Relaxed structures from a DFT study of the reaction O-TiBr3* + H2O → O-TiBr2(OH)* + HBr (co-reactant's ligand exchange; following O-H* + TiBr4 → O-TiBr3* + HBr; the grafted Ti is bonded to one O of the surface) on α-cristobalite SiO2(101) with 4.9 single silanols per nm²

They can include metastable forms, forms that only their symmetry keeps from distorting, and reference structures, such as a clean host or a free molecule. Many lattices were held, and may come from another functional. Learned potentials proposed many of the starting structures, and made any amorphous part.

A slab (3 Br, 17 H, 65 O, 32 Si and 1 Ti atoms), relaxed in r2SCAN+rVV10 with the first 40 atoms held:
118
Lattice="12.8567 0 0 -2.0524 12.6918 0 0 0 25" pbc="T T F"
H 7.08 2.814 6
H 3.353 5.987 6
H -0.375 9.16 6
H 8.755 12.333 6
H 1.73 0.184 6.474
H 10.859 3.357 6.474
H 7.132 6.53 6.474
H 3.405 9.703 6.474
O 5.86 1.102 7.332
O 2.133 4.275 7.332
O 11.262 7.448 7.332
O 7.535 10.621 7.332
Si 6.589 2.542 7.355
Si 2.862 5.715 7.355
Si -0.866 8.888 7.355
Si 8.264 12.061 7.355
Si 2.254 0.295 7.843
O 9.267 0.518 7.774
Si 11.383 3.467 7.843
O 5.539 3.691 7.774
Si 7.656 6.64 7.843
O 1.812 6.864 7.774
Si 3.929 9.813 7.843
O 10.941 10.037 7.774
O 0 2.816 7.898
O 9.129 5.989 7.898
O 5.402 9.162 7.898
O 1.675 12.335 7.898
Si 5.232 0.017 8.345
O 2.383 1.84 8.29
Si 1.505 3.19 8.345
O 11.512 5.013 8.29
Si 10.634 6.363 8.345
O 7.785 8.186 8.29
Si 6.907 9.536 8.345
O 4.058 11.358 8.29
O 7.806 2.577 8.414
O 4.078 5.75 8.414
O 0.351 8.923 8.414
O 9.481 12.096 8.414
Si 9.108 1.722 8.845
Si 1.648 8.064 8.848
Si 10.774 11.237 8.849
O 10.41 2.676 8.865
Si 5.38 4.892 8.854
O 6.679 5.852 8.864
O 2.953 9.02 8.869
O -0.771 12.184 8.869
O 5.257 0.643 9.838
O 1.542 3.817 9.829
O 10.688 7.018 9.815
O 6.906 10.161 9.837
O 8.925 1.141 10.339
O 1.436 7.472 10.336
O 10.516 10.66 10.335
O 5.214 4.314 10.354
O 9.268 5.304 11.186
Si 4.644 0.38 11.308
O 0.194 2.084 11.265
Si 0.928 3.527 11.291
Si 10.037 6.727 11.256
O 5.537 8.484 11.322
Si 6.321 9.9 11.316
O 1.839 11.633 11.266
O -0.13 4.696 11.645
O 9 7.906 11.616
O 3.615 1.554 11.703
O 5.303 11.089 11.724
Si 9.487 1.354 11.842
Si 11.085 10.793 11.842
Si 5.735 4.495 11.879
Si 1.955 7.623 11.86
O -0.294 10.135 11.881
O 10.944 0.692 12.018
O 3.435 7.006 12.023
O 7.217 3.888 12.083
O 9.627 2.914 12.228
Si 8.761 4.274 12.336
O 5.835 6.056 12.288
O 2.082 9.186 12.277
Si 1.21 10.542 12.274
O -1.606 12.337 12.286
O 5.83 0.396 12.411
Si 12.483 1.037 12.371
O 2.11 3.584 12.389
O 11.203 6.729 12.376
Si 4.954 7.403 12.382
O 7.519 9.929 12.396
O 8.437 0.614 12.821
Si 3.416 2.728 12.815
O 4.717 3.691 12.838
Si -0.353 5.849 12.762
O 0.938 6.824 12.826
Si 8.805 9.025 12.774
O 10.106 9.987 12.842
Si 5.135 12.292 12.783
O -0.225 1.71 13.841
O 8.973 4.97 13.795
O 1.259 11.201 13.765
O 4.977 8.03 13.89
H 9.871 4.918 14.154
O -0.726 5.174 14.195
O 8.454 8.314 14.19
O 3.072 2.142 14.278
H 8.775 7.415 14.329
H 5.846 8.173 14.288
O 4.998 11.629 14.275
H 0.468 1.36 14.419
H -0.29 4.345 14.424
H 3.712 1.639 14.799
H 3.946 10.48 14.883
H 3.308 9.049 15.003
H 4.843 12.253 15.002
O 3.231 9.958 15.329
Ti 1.34 10.938 15.505
Br 0.594 8.729 16
Br -0.688 12.031 16.163
Br 4.817 0.024 16.455

A slab (3 Br, 17 H, 65 O, 32 Si and 1 Ti atoms), relaxed in r2SCAN+rVV10 with the first 40 atoms held:
118
Lattice="12.8567 0 0 -2.0524 12.6918 0 0 0 25" pbc="T T F"
H 7.08 2.814 6
H 3.353 5.987 6
H -0.375 9.16 6
H 8.755 12.333 6
H 1.73 0.184 6.474
H 10.859 3.357 6.474
H 7.132 6.53 6.474
H 3.405 9.703 6.474
O 5.86 1.102 7.332
O 2.133 4.275 7.332
O 11.262 7.448 7.332
O 7.535 10.621 7.332
Si 6.589 2.542 7.355
Si 2.862 5.715 7.355
Si -0.866 8.888 7.355
Si 8.264 12.061 7.355
Si 2.254 0.295 7.843
O 9.267 0.518 7.774
Si 11.383 3.467 7.843
O 5.539 3.691 7.774
Si 7.656 6.64 7.843
O 1.812 6.864 7.774
Si 3.929 9.813 7.843
O 10.941 10.037 7.774
O 0 2.816 7.898
O 9.129 5.989 7.898
O 5.402 9.162 7.898
O 1.675 12.335 7.898
Si 5.232 0.017 8.345
O 2.383 1.84 8.29
Si 1.505 3.19 8.345
O 11.512 5.013 8.29
Si 10.634 6.363 8.345
O 7.785 8.186 8.29
Si 6.907 9.536 8.345
O 4.058 11.358 8.29
O 7.806 2.577 8.414
O 4.078 5.75 8.414
O 0.351 8.923 8.414
O 9.481 12.096 8.414
Si 10.775 11.238 8.849
Si 9.108 1.72 8.851
O 10.409 2.676 8.865
Si 5.38 4.893 8.854
O 6.681 5.85 8.865
Si 1.651 8.064 8.854
O 2.952 9.023 8.867
O -0.771 12.185 8.869
O 5.247 0.639 9.835
O 1.536 3.818 9.83
O 10.673 7.01 9.82
O 6.918 10.185 9.824
O 1.463 7.478 10.348
O 10.516 10.669 10.336
O 8.929 1.143 10.351
O 5.202 4.322 10.355
O 9.25 5.301 11.209
O 5.493 8.485 11.217
Si 4.609 0.403 11.296
O 0.153 2.102 11.257
Si 0.894 3.544 11.282
Si 10.014 6.73 11.26
Si 6.276 9.901 11.272
O 1.78 11.671 11.294
O -0.156 4.725 11.622
O 8.972 7.911 11.608
O 3.598 1.606 11.652
O 5.247 11.087 11.666
Si 9.443 1.343 11.875
Si 5.7 4.524 11.885
Si 1.946 7.658 11.885
O -0.332 10.162 11.939
Si 11.051 10.816 11.855
O 10.912 0.72 12.098
O 7.175 3.911 12.114
O 3.429 7.066 12.11
O 9.554 2.902 12.275
O 5.816 6.088 12.278
O 2.048 9.224 12.28
Si 1.175 10.576 12.321
O -1.64 12.363 12.295
O 5.797 0.429 12.398
Si 12.461 1.068 12.387
O 2.058 3.595 12.402
Si 8.722 4.283 12.362
O 11.177 6.749 12.383
Si 4.969 7.459 12.368
O 7.445 9.915 12.387
O 8.396 0.555 12.826
Si 3.382 2.748 12.79
O 4.663 3.737 12.84
Si -0.373 5.868 12.754
O 0.914 6.845 12.827
Si 8.753 9.037 12.755
O 10.032 10.023 12.827
Si 5.069 12.265 12.756
O 8.943 4.99 13.816
O 5.167 8.177 13.817
O 1.265 11.225 13.811
O -0.202 1.752 13.852
O 3.054 2.092 14.231
H 9.847 4.946 14.163
O -0.745 5.168 14.176
H 6.063 8.143 14.183
O 8.394 8.325 14.173
O 4.79 11.642 14.248
H 0.653 1.616 14.285
H 8.757 7.445 14.333
H -0.346 4.31 14.366
H 4.849 10.684 14.367
H 3.657 1.44 14.623
H 3.435 12.336 15.071
O 4.669 0.004 15.505
Br -0.527 9.25 15.497
Ti 1.078 10.98 15.571
H 4.933 0.287 16.389
Br 2.848 9.779 16.613
Br -0.16 12.595 16.806

A slab (3 Br, 17 H, 65 O, 32 Si and 1 Ti atoms), relaxed in r2SCAN+rVV10 with the first 40 atoms held:
118
Lattice="12.8567 0 0 -2.0524 12.6918 0 0 0 25" pbc="T T F"
H 7.08 2.814 6
H 3.353 5.987 6
H -0.375 9.16 6
H 8.755 12.333 6
H 1.73 0.184 6.474
H 10.859 3.357 6.474
H 7.132 6.53 6.474
H 3.405 9.703 6.474
O 5.86 1.102 7.332
O 2.133 4.275 7.332
O 11.262 7.448 7.332
O 7.535 10.621 7.332
Si 6.589 2.542 7.355
Si 2.862 5.715 7.355
Si -0.866 8.888 7.355
Si 8.264 12.061 7.355
Si 2.254 0.294 7.843
O 9.266 0.518 7.774
Si 11.383 3.467 7.843
O 5.539 3.691 7.774
Si 7.656 6.64 7.843
O 1.812 6.864 7.774
Si 3.929 9.813 7.843
O 10.942 10.037 7.774
O 0 2.816 7.898
O 9.129 5.989 7.898
O 5.402 9.162 7.898
O 1.675 12.335 7.898
Si 5.232 0.017 8.345
O 2.383 1.84 8.29
Si 1.505 3.19 8.345
O 11.512 5.013 8.29
Si 10.634 6.363 8.345
O 7.785 8.186 8.29
Si 6.907 9.536 8.345
O 4.058 11.358 8.29
O 7.806 2.577 8.414
O 4.078 5.75 8.414
O 0.351 8.923 8.414
O 9.48 12.096 8.414
Si 9.108 1.72 8.844
Si 1.649 8.065 8.848
Si 10.775 11.238 8.848
O 10.409 2.675 8.865
Si 5.381 4.892 8.854
O 6.679 5.853 8.865
O 2.954 9.02 8.871
O -0.771 12.185 8.87
O 5.262 0.647 9.837
O 1.544 3.817 9.83
O 10.679 7.017 9.819
O 6.909 10.165 9.835
O 8.923 1.122 10.33
O 1.439 7.474 10.336
O 10.522 10.657 10.331
O 5.215 4.311 10.352
O 9.277 5.31 11.212
Si 4.658 0.383 11.31
O 0.193 2.096 11.276
Si 0.937 3.532 11.296
Si 10.045 6.732 11.271
O 5.559 8.479 11.325
Si 6.33 9.901 11.315
O 1.858 11.634 11.267
O 3.626 1.551 11.712
O -0.114 4.707 11.654
O 9.014 7.911 11.652
O 5.305 11.083 11.727
Si 9.501 1.338 11.826
Si 11.107 10.797 11.831
Si 5.748 4.488 11.875
Si 1.972 7.625 11.855
O -0.275 10.133 11.865
O 10.956 0.671 11.996
O 3.451 7.004 12.006
O 7.228 3.874 12.069
O 9.645 2.9 12.194
Si 8.773 4.252 12.338
O 5.851 6.05 12.285
O 2.103 9.187 12.274
Si 1.226 10.54 12.269
O -1.579 12.342 12.269
O 5.847 0.4 12.411
Si 12.49 1.03 12.365
O 2.124 3.587 12.389
O 11.221 6.737 12.383
Si 4.97 7.396 12.377
O 7.533 9.944 12.39
O 8.456 0.606 12.817
Si 3.428 2.73 12.82
O 4.731 3.69 12.838
Si -0.334 5.86 12.77
O 0.96 6.831 12.83
Si 8.821 9.054 12.785
O 10.131 10.002 12.842
Si 5.149 12.291 12.782
O -0.231 1.684 13.844
O 8.976 4.896 13.817
O 1.266 11.195 13.762
O 4.982 8.018 13.887
H 9.878 4.862 14.168
O -0.705 5.197 14.209
O 8.449 8.403 14.224
O 3.088 2.154 14.287
H 5.848 8.143 14.298
O 5.017 11.632 14.277
H 0.414 1.286 14.444
H -0.227 4.404 14.475
H 8.942 7.632 14.522
H 3.729 1.65 14.805
H 3.959 10.497 14.872
H 3.33 9.06 14.979
H 4.895 12.258 15.007
O 3.246 9.966 15.313
Ti 1.356 10.938 15.503
Br 0.626 8.73 16.025
Br -0.682 12.024 16.158
Br 4.822 0.02 16.46

A slab (2 Br, 16 H, 65 O, 32 Si and 1 Ti atoms), relaxed in r2SCAN+rVV10 with the first 40 atoms held:
116
Lattice="12.8567 0 0 -2.0524 12.6918 0 0 0 25" pbc="T T F"
H 7.08 2.814 6
H 3.353 5.987 6
H -0.375 9.16 6
H 8.755 12.333 6
H 1.73 0.184 6.474
H 10.859 3.357 6.474
H 7.132 6.53 6.474
H 3.405 9.703 6.474
O 5.86 1.102 7.332
O 2.133 4.275 7.332
O 11.262 7.448 7.332
O 7.535 10.621 7.332
Si 6.589 2.542 7.355
Si 2.862 5.715 7.355
Si -0.866 8.888 7.355
Si 8.264 12.061 7.355
Si 2.254 0.295 7.843
O 9.267 0.518 7.774
Si 11.383 3.467 7.843
O 5.539 3.691 7.774
Si 7.656 6.64 7.843
O 1.812 6.864 7.774
Si 3.929 9.813 7.843
O 10.941 10.037 7.774
O 0 2.816 7.898
O 9.129 5.989 7.898
O 5.402 9.162 7.898
O 1.675 12.335 7.898
Si 5.232 0.017 8.345
O 2.383 1.84 8.29
Si 1.505 3.19 8.345
O 11.512 5.013 8.29
Si 10.634 6.363 8.345
O 7.785 8.186 8.29
Si 6.907 9.536 8.345
O 4.058 11.358 8.29
O 7.806 2.577 8.414
O 4.078 5.75 8.414
O 0.351 8.923 8.414
O 9.481 12.096 8.414
Si 1.649 8.063 8.848
Si 9.109 1.722 8.85
O 10.409 2.678 8.863
Si 5.38 4.893 8.854
O 6.68 5.851 8.864
O 2.952 9.02 8.869
Si 10.776 11.238 8.851
O -0.771 12.187 8.868
O 5.242 0.631 9.843
O 1.539 3.837 9.821
O 10.673 7.023 9.814
O 6.914 10.163 9.831
O 1.44 7.455 10.331
O 10.537 10.666 10.341
O 8.944 1.153 10.351
O 5.201 4.33 10.36
O 0.144 2.127 11.233
O 9.198 5.36 11.195
Si 9.993 6.77 11.248
Si 4.615 0.419 11.315
Si 0.884 3.568 11.266
O 5.456 8.554 11.316
Si 6.271 9.957 11.293
O 1.759 11.701 11.33
O -0.163 4.752 11.603
O 8.976 7.973 11.587
O 5.286 11.19 11.62
O 3.61 1.635 11.658
Si 9.447 1.398 11.874
Si 5.693 4.548 11.89
Si 1.921 7.65 11.862
Si 11.057 10.837 11.864
O -0.329 10.181 11.994
O 10.909 0.766 12.125
O 7.165 3.936 12.131
O 3.395 7.034 12.088
O 9.574 2.968 12.227
O 2.055 9.219 12.223
O 5.804 6.119 12.266
Si 1.192 10.576 12.339
O -1.642 12.393 12.271
O 5.788 0.439 12.428
Si 12.464 1.1 12.377
O 2.046 3.618 12.389
Si 8.713 4.327 12.352
O 11.151 6.763 12.378
Si 4.918 7.461 12.384
O 7.449 9.962 12.397
Si -0.398 5.884 12.741
O 8.38 0.662 12.833
Si 3.373 2.782 12.784
O 0.88 6.875 12.826
Si 8.751 9.075 12.757
O 10.036 10.057 12.845
Si 5.094 12.311 12.773
O 4.649 3.773 12.851
O -0.159 1.789 13.835
O 8.944 5.028 13.806
O 5.003 8.089 13.897
O 1.329 11.129 13.864
H 0.738 1.731 14.195
O 3 2.14 14.228
H 9.849 4.98 14.152
O -0.765 5.173 14.159
H 5.887 8.312 14.224
O 8.399 8.338 14.161
O 4.96 11.512 14.172
H -0.372 4.312 14.344
H 8.709 7.433 14.284
H 3.643 1.616 14.724
H 3.787 9.004 14.826
H 4.794 12.009 14.982
O 3.113 9.447 15.393
Ti 1.927 10.712 15.493
Br 4.865 0.055 16.443
Br 0.091 9.968 16.756

A slab (2 Br, 16 H, 65 O, 32 Si and 1 Ti atoms), relaxed in r2SCAN+rVV10 with the first 40 atoms held:
116
Lattice="12.8567 0 0 -2.0524 12.6918 0 0 0 25" pbc="T T F"
H 7.08 2.814 6
H 3.353 5.987 6
H -0.375 9.16 6
H 8.755 12.333 6
H 1.73 0.184 6.474
H 10.859 3.357 6.474
H 7.132 6.53 6.474
H 3.405 9.703 6.474
O 5.86 1.102 7.332
O 2.133 4.275 7.332
O 11.262 7.448 7.332
O 7.535 10.621 7.332
Si 6.589 2.542 7.355
Si 2.862 5.715 7.355
Si -0.866 8.888 7.355
Si 8.264 12.061 7.355
Si 2.254 0.295 7.843
O 9.267 0.518 7.774
Si 11.383 3.467 7.843
O 5.539 3.691 7.774
Si 7.656 6.64 7.843
O 1.812 6.864 7.774
Si 3.929 9.813 7.843
O 10.941 10.037 7.774
O 0 2.816 7.898
O 9.129 5.989 7.898
O 5.402 9.162 7.898
O 1.675 12.335 7.898
Si 5.232 0.017 8.345
O 2.383 1.84 8.29
Si 1.505 3.19 8.345
O 11.512 5.013 8.29
Si 10.634 6.363 8.345
O 7.785 8.186 8.29
Si 6.907 9.536 8.345
O 4.058 11.358 8.29
O 7.806 2.577 8.414
O 4.078 5.75 8.414
O 0.351 8.923 8.414
O 9.481 12.096 8.414
Si 9.111 1.722 8.847
Si 1.649 8.063 8.848
O 10.409 2.681 8.862
Si 5.379 4.892 8.853
O 6.679 5.851 8.865
O 2.953 9.02 8.87
Si 10.774 11.237 8.85
O -0.771 12.184 8.868
O 1.542 3.837 9.82
O 10.682 7.022 9.814
O 6.898 10.166 9.833
O 5.253 0.618 9.85
O 8.955 1.146 10.343
O 1.446 7.457 10.333
O 10.514 10.668 10.339
O 5.198 4.316 10.353
O 0.173 2.102 11.227
O 9.202 5.354 11.182
Si 10.004 6.759 11.247
Si 4.632 0.389 11.324
Si 0.898 3.55 11.266
O 5.464 8.545 11.321
Si 6.272 9.956 11.304
O 1.765 11.675 11.317
O -0.159 4.722 11.614
O 8.988 7.961 11.588
O 3.623 1.604 11.669
O 5.285 11.173 11.678
Si 9.463 1.396 11.861
Si 5.703 4.522 11.88
Si 1.925 7.637 11.865
O -0.338 10.153 11.944
Si 11.05 10.822 11.857
O 10.924 0.758 12.112
O 7.178 3.913 12.107
O 3.404 7.032 12.095
O 9.601 2.968 12.206
O 2.046 9.204 12.25
Si 8.723 4.314 12.335
O 5.814 6.095 12.251
Si 1.171 10.56 12.318
O -1.633 12.372 12.28
Si 12.479 1.085 12.374
O 2.068 3.605 12.38
O 11.161 6.741 12.377
Si 4.935 7.438 12.374
O 7.462 9.951 12.393
O 5.781 0.387 12.459
Si -0.391 5.86 12.746
O 8.391 0.681 12.815
Si 3.386 2.759 12.784
O 4.666 3.747 12.849
O 0.891 6.848 12.824
Si 8.757 9.06 12.758
Si 5.121 12.317 12.83
O 10.046 10.037 12.851
O -0.146 1.785 13.827
O 8.94 5.017 13.791
O 1.256 11.126 13.845
O 5.046 8.043 13.9
H 0.753 1.735 14.184
O 2.996 2.132 14.23
H 9.837 4.953 14.154
O -0.754 5.155 14.168
H 5.945 8.19 14.234
O 8.388 8.315 14.155
H -0.385 4.28 14.337
H 8.722 7.418 14.284
O 5.123 11.732 14.323
H 4.51 11.042 14.619
H 3.606 1.563 14.716
H 3.89 9.013 14.747
O 3.377 9.733 15.188
Ti 1.84 10.563 15.435
Br 0.251 9.067 16.285
Br 2.158 12.501 16.756

A slab (2 Br, 16 H, 65 O, 32 Si and 1 Ti atoms), relaxed in r2SCAN+rVV10 with the first 40 atoms held:
116
Lattice="12.8567 0 0 -2.0524 12.6918 0 0 0 25" pbc="T T F"
H 7.08 2.814 6
H 3.353 5.987 6
H -0.375 9.16 6
H 8.755 12.333 6
H 1.73 0.184 6.474
H 10.859 3.357 6.474
H 7.132 6.53 6.474
H 3.405 9.703 6.474
O 5.86 1.102 7.332
O 2.133 4.275 7.332
O 11.262 7.448 7.332
O 7.535 10.621 7.332
Si 6.589 2.542 7.355
Si 2.862 5.715 7.355
Si -0.866 8.888 7.355
Si 8.264 12.061 7.355
Si 2.254 0.295 7.843
O 9.267 0.518 7.774
Si 11.383 3.467 7.843
O 5.539 3.691 7.774
Si 7.656 6.64 7.843
O 1.812 6.864 7.774
Si 3.929 9.813 7.843
O 10.941 10.037 7.774
O 0 2.816 7.898
O 9.129 5.989 7.898
O 5.402 9.162 7.898
O 1.675 12.335 7.898
Si 5.232 0.017 8.345
O 2.383 1.84 8.29
Si 1.505 3.19 8.345
O 11.512 5.013 8.29
Si 10.634 6.363 8.345
O 7.785 8.186 8.29
Si 6.907 9.536 8.345
O 4.058 11.358 8.29
O 7.806 2.577 8.414
O 4.078 5.75 8.414
O 0.351 8.923 8.414
O 9.481 12.096 8.414
Si 9.105 1.719 8.849
Si 5.383 4.896 8.845
Si 10.774 11.238 8.847
O 10.41 2.672 8.865
O 6.682 5.852 8.864
Si 1.65 8.065 8.855
O 2.952 9.022 8.867
O -0.772 12.187 8.869
O 1.547 3.792 9.844
O 10.683 7.018 9.816
O 6.935 10.189 9.818
O 5.234 0.617 9.851
O 8.886 1.147 10.34
O 5.224 4.319 10.345
O 10.514 10.661 10.331
O 1.462 7.482 10.353
O 9.307 5.278 11.198
O 5.477 8.518 11.205
Si 4.643 0.381 11.335
O 0.147 2.093 11.288
Si 0.909 3.518 11.299
Si 10.039 6.721 11.259
Si 6.28 9.924 11.264
O 1.774 11.673 11.357
O -0.12 4.715 11.64
O 8.976 7.879 11.618
O 5.27 11.125 11.634
O 3.643 1.602 11.709
Si 11.049 10.791 11.848
Si 9.438 1.32 11.853
Si 5.761 4.563 11.853
Si 1.961 7.655 11.886
O -0.334 10.136 11.931
O 10.901 0.653 11.98
O 7.22 3.926 12.096
O 3.444 7.052 12.087
O 5.869 6.128 12.223
O 9.598 2.878 12.256
Si 4.979 7.473 12.345
O 2.056 9.217 12.3
O -1.65 12.335 12.311
O 5.821 0.396 12.438
Si 12.421 1.029 12.371
O 2.076 3.55 12.428
Si 8.776 4.263 12.351
O 11.208 6.749 12.376
O 7.451 9.898 12.376
Si 1.163 10.559 12.357
O 8.409 0.571 12.839
Si 3.458 2.799 12.777
O 4.712 3.807 12.824
Si -0.35 5.865 12.76
O 0.939 6.84 12.84
Si 8.75 9.016 12.753
O 10.038 9.992 12.823
Si 5.106 12.24 12.805
O 12.555 1.711 13.837
O 8.992 4.967 13.806
O 5.144 8.156 13.812
O 1.178 11.154 13.869
H 9.894 4.927 14.158
O -0.728 5.167 14.182
H 6.044 8.203 14.166
O 8.389 8.311 14.174
O 3.31 2.217 14.308
H 8.733 7.423 14.328
H 4.685 10.656 14.334
O 4.988 11.568 14.266
H -0.331 4.31 14.377
H 0.158 1.184 14.515
H 4.114 2.236 14.838
H 2.216 1.153 14.968
O 1.665 0.409 15.331
Ti 0.437 11.522 15.453
Br -1.119 9.859 16
Br 2.19 11.727 17.007

A slab (2 Br, 16 H, 65 O, 32 Si and 1 Ti atoms), relaxed in r2SCAN+rVV10 with the first 40 atoms held:
116
Lattice="12.8567 0 0 -2.0524 12.6918 0 0 0 25" pbc="T T F"
H 7.08 2.814 6
H 3.353 5.987 6
H -0.375 9.16 6
H 8.755 12.333 6
H 1.73 0.184 6.474
H 10.859 3.357 6.474
H 7.132 6.53 6.474
H 3.405 9.703 6.474
O 5.86 1.102 7.332
O 2.133 4.275 7.332
O 11.262 7.448 7.332
O 7.535 10.621 7.332
Si 6.589 2.542 7.355
Si 2.862 5.715 7.355
Si -0.866 8.888 7.355
Si 8.264 12.061 7.355
Si 2.254 0.294 7.843
O 9.266 0.518 7.774
Si 11.383 3.467 7.843
O 5.539 3.691 7.774
Si 7.656 6.64 7.843
O 1.812 6.864 7.774
Si 3.929 9.813 7.843
O 10.942 10.037 7.774
O 0 2.816 7.898
O 9.129 5.989 7.898
O 5.402 9.162 7.898
O 1.675 12.335 7.898
Si 5.232 0.017 8.345
O 2.383 1.84 8.29
Si 1.505 3.19 8.345
O 11.512 5.013 8.29
Si 10.634 6.363 8.345
O 7.785 8.186 8.29
Si 6.907 9.536 8.345
O 4.058 11.358 8.29
O 7.806 2.577 8.414
O 4.078 5.75 8.414
O 0.351 8.923 8.414
O 9.48 12.096 8.414
Si 1.649 8.063 8.849
Si 9.11 1.721 8.851
O 10.41 2.678 8.864
Si 5.379 4.894 8.854
O 6.68 5.851 8.865
O 2.952 9.02 8.869
Si 10.776 11.237 8.852
O -0.772 12.187 8.868
O 5.242 0.631 9.843
O 1.535 3.834 9.823
O 10.675 7.026 9.812
O 6.916 10.164 9.83
O 1.443 7.456 10.332
O 10.536 10.664 10.342
O 8.944 1.154 10.352
O 5.198 4.33 10.359
O 0.138 2.133 11.246
O 9.197 5.364 11.191
Si 9.992 6.774 11.245
Si 4.613 0.423 11.315
Si 0.882 3.571 11.27
O 5.453 8.56 11.316
Si 6.27 9.962 11.291
O 1.75 11.71 11.333
O -0.16 4.76 11.608
O 8.973 7.977 11.579
O 5.287 11.199 11.612
O 3.613 1.645 11.655
Si 9.445 1.402 11.875
Si 5.692 4.552 11.888
Si 1.922 7.657 11.863
Si 11.054 10.836 11.866
O -0.333 10.182 12.001
O 10.904 0.768 12.132
O 7.164 3.939 12.129
O 3.395 7.04 12.096
O 9.572 2.973 12.226
O 2.056 9.227 12.219
Si 8.71 4.332 12.349
O 5.805 6.123 12.259
Si 1.189 10.581 12.342
O -1.647 12.393 12.27
O 5.784 0.44 12.43
Si 12.461 1.1 12.385
O 2.045 3.621 12.393
O 11.147 6.767 12.377
Si 4.92 7.465 12.384
O 7.447 9.968 12.395
Si -0.399 5.894 12.743
O 8.375 0.67 12.834
Si 3.375 2.786 12.785
O 0.878 6.887 12.828
Si 8.746 9.075 12.752
O 10.032 10.055 12.847
Si 5.093 12.315 12.769
O 4.649 3.781 12.853
O -0.163 1.776 13.847
O 8.938 5.037 13.802
O 5.015 8.089 13.899
O 1.33 11.133 13.867
O 8.385 8.327 14.149
H 0.734 1.715 14.207
O 3.008 2.139 14.228
H 9.841 4.989 14.151
O -0.769 5.193 14.165
H 5.902 8.306 14.22
O 4.967 11.51 14.165
H 8.67 7.41 14.253
H -0.345 4.354 14.38
H 3.659 1.625 14.724
H 3.806 9.015 14.82
H 4.815 12.006 14.978
O 3.133 9.462 15.385
Ti 1.958 10.735 15.49
Br 4.909 0.082 16.421
Br 0.152 10.017 16.809

A slab (2 Br, 16 H, 65 O, 32 Si and 1 Ti atoms), relaxed in r2SCAN+rVV10 with the first 40 atoms held:
116
Lattice="12.8567 0 0 -2.0524 12.6918 0 0 0 25" pbc="T T F"
H 7.08 2.814 6
H 3.353 5.987 6
H -0.375 9.16 6
H 8.755 12.333 6
H 1.73 0.184 6.474
H 10.859 3.357 6.474
H 7.132 6.53 6.474
H 3.405 9.703 6.474
O 5.86 1.102 7.332
O 2.133 4.275 7.332
O 11.262 7.448 7.332
O 7.535 10.621 7.332
Si 6.589 2.542 7.355
Si 2.862 5.715 7.355
Si -0.866 8.888 7.355
Si 8.264 12.061 7.355
Si 2.254 0.295 7.843
O 9.267 0.518 7.774
Si 11.383 3.467 7.843
O 5.539 3.691 7.774
Si 7.656 6.64 7.843
O 1.812 6.864 7.774
Si 3.929 9.813 7.843
O 10.941 10.037 7.774
O 0 2.816 7.898
O 9.129 5.989 7.898
O 5.402 9.162 7.898
O 1.675 12.335 7.898
Si 5.232 0.017 8.345
O 2.383 1.84 8.29
Si 1.505 3.19 8.345
O 11.512 5.013 8.29
Si 10.634 6.363 8.345
O 7.785 8.186 8.29
Si 6.907 9.536 8.345
O 4.058 11.358 8.29
O 7.806 2.577 8.414
O 4.078 5.75 8.414
O 0.351 8.923 8.414
O 9.481 12.096 8.414
Si 9.11 1.722 8.847
Si 1.65 8.063 8.848
O 10.409 2.68 8.863
Si 5.38 4.892 8.852
O 6.679 5.851 8.865
O 2.953 9.02 8.87
Si 10.774 11.237 8.851
O -0.771 12.184 8.869
O 5.256 0.62 9.849
O 1.54 3.832 9.823
O 10.681 7.023 9.813
O 6.897 10.17 9.831
O 8.947 1.144 10.341
O 1.452 7.455 10.333
O 10.517 10.667 10.339
O 5.201 4.313 10.35
O 0.176 2.098 11.235
O 9.216 5.347 11.187
Si 10.009 6.756 11.249
Si 4.635 0.389 11.322
Si 0.901 3.546 11.273
O 5.477 8.542 11.319
Si 6.276 9.957 11.303
O 1.771 11.674 11.313
O -0.157 4.716 11.625
O 8.987 7.952 11.596
O 3.625 1.603 11.668
O 5.282 11.167 11.683
Si 9.463 1.385 11.858
Si 5.712 4.518 11.875
Si 1.935 7.635 11.865
O -0.33 10.152 11.942
Si 11.056 10.817 11.857
O 10.924 0.743 12.092
O 7.186 3.907 12.1
O 3.416 7.034 12.096
O 9.606 2.957 12.206
O 5.826 6.09 12.244
O 2.052 9.201 12.25
Si 8.731 4.304 12.336
Si 1.179 10.559 12.316
O -1.631 12.366 12.284
Si 12.474 1.076 12.373
O 2.071 3.6 12.388
O 11.171 6.747 12.375
Si 4.949 7.434 12.372
O 7.471 9.959 12.387
O 5.784 0.39 12.457
Si -0.385 5.862 12.749
O 8.394 0.671 12.817
Si 3.395 2.757 12.785
O 4.674 3.746 12.845
O 0.905 6.84 12.822
Si 8.759 9.06 12.757
Si 5.118 12.314 12.833
O 10.055 10.027 12.851
O -0.173 1.768 13.832
O 8.946 5.001 13.794
O 1.27 11.124 13.843
O 5.072 8.034 13.898
H 0.711 1.693 14.217
O 3.023 2.126 14.235
H 9.843 4.939 14.157
O -0.756 5.174 14.177
H 5.974 8.179 14.226
O 8.373 8.325 14.156
H 8.732 7.442 14.31
O 5.107 11.733 14.327
H -0.358 4.317 14.375
H 4.497 11.036 14.617
H 3.638 1.544 14.693
H 3.927 8.996 14.732
O 3.397 9.709 15.171
Ti 1.812 10.45 15.408
Br 0.252 8.812 16.021
Br 1.967 12.276 16.898
